compound, symmetry, case, theory, calculated smallest direct gap [eV]
OsGa3, P42/mnm, +1.2% biaxial strain in the (001) plane, HSE06, 1.441